Computed values

## Si2H6* → SiH3SiH2* + H* on I-precovered, Si-terminated NbSi2(10-12) (5.2 I/nm²), simulation cell of 1.53 nm² in the surface plane
RPBE//rev-vdW-DF2 results
remark: the layer rearranges into a higher form than its reference, and a lower one may exist; no saddle, as the path falls straight to the products
maximum energy along the proposed path relative to the separately adsorbed products: 0.68 eV